First-principles data

Compound	Symmetry	Case	Theory	Result
HfZr2TaN4	No. 156	-	HSE	density of electronic states g(E) within roughly 0.4 eV on either side of the Fermi level 0.282 states/eV per atom
Ti4Ni2O	No. 227	Cu_Ni, site fraction 1/8	r2SCAN+rVV10	density of electronic states g(E) within roughly 0.4 eV on either side of the Fermi level 0.724 states/eV per atom; spin polarisation in the vicinity of the Fermi level 17.18 %; cell spin magnetic moment 11.37 μ_B; maximum site-projected spin moment 0.510 μ_B
Mg9In4	I4/m	-	HSE	density of electronic states g(E) within roughly 0.4 eV on either side of the Fermi level 0.337 states/eV per atom
Ta3NbRu4	P4/mmm	Pt substituting for Ru (site 4 of 4), 12.5% Pt	SOGGA	density of electronic states g(E) within roughly 0.4 eV on either side of the Fermi level 0.839 states/eV per atom
ordered TiMoS3.5Te0.5	No. 156	Bi_Ti (3-fold site), site fraction 1/8	r2SCAN+D3(BJ)	density of electronic states g(E) within roughly 0.4 eV on either side of the Fermi level 0.305 states/eV per atom; spin polarisation in the vicinity of the Fermi level 7.21 %; maximum site-projected spin moment 0.302 μ_B
PtBi2	P-3m1	Sb substituting for Bi, 8.33% Sb	HSE	density of electronic states g(E) within roughly 0.4 eV on either side of the Fermi level 0.431 states/eV per atom
Ti3Te2Se2	Pm	Br substituting for Se (site 2 of 4), 12.5% Br	revTPSS	density of electronic states g(E) within roughly 0.4 eV on either side of the Fermi level 0.665 states/eV per atom
Fe3Co2Ni7	Pmmm	Au substituting for Ni (site 4 of 4), 14.3% Au	r²SCAN	density of electronic states g(E) within roughly 0.4 eV on either side of the Fermi level 0.619 states/eV per atom; spin polarisation in the vicinity of the Fermi level -55.25 %; cell spin magnetic moment 16.85 μ_B; maximum site-projected spin moment 3.130 μ_B